Computed values

GGA-PBEsol run on Fe2CuPtNi4 (P2/m), 1 + 1 superlattice finished: net magnetic moment = 1.06 μB/atom
GGA-PBE run on Ru2IrNi (I4/mmm) finished: formation energy = 0.08 eV/atom
PW91 run on RhPt (P4/nmm), 2/2 superlattice finished: volume = 14.9 Å³/atom
vdW-DF-cx run on TaNbC (P3m1) (remark: doubtful: it includes the strain energy of another functional's geometry) finished: formation energy = -0.63 eV/atom
PET-MAD-S 1.6 (machine-learned potential) run on BaSrZn2N2F2 (P4mm), 1/1 superlattice finished: formation energy = -1.77 eV/atom
PET-OMat-S+D3(BJ) (machine-learned potential) run on HgZnSeS (P3m1) finished: formation energy = -0.44 eV/atom
GGA-PBE run on ScNbO4 (Cmmm) finished: mean electron effective mass = 0.87 m_e
rev-vdW-DF2 run on TaMoSe2S2 (P3m1), 4 + 4 superlattice finished: density = 6.924 g/cm³, mean distance to the nearest neighbour = 2.506 Å, lattice constant a = 3.308 Å, lattice constant c = 25.25 Å, mean distance from Se to its 3 nearest neighbours = 2.553 Å, mean distance from S to its 3 nearest neighbours = 2.459 Å
PBE+D3(BJ) run on ZrSnSe2S2 (P2/m), 2/2 superlattice finished: mean distance from S to its 3 nearest neighbours = 2.590 Å, mean distance from Se to its 3 nearest neighbours = 2.721 Å
GGA-PBE run on Cd2TeSe (C2/m) finished: volume = 26.4 Å³/atom
GGA-PBEsol run on Y2Ir2MgAl (Pmma), 1 + 1 superlattice finished: mean distance from Mg to its 6 nearest neighbours = 2.712 Å
PBE+D3(BJ) run on InGaS2, 2D slab, 2L, θ = 180°, S atop Ga finished: calculated smallest direct gap = 1.543 eV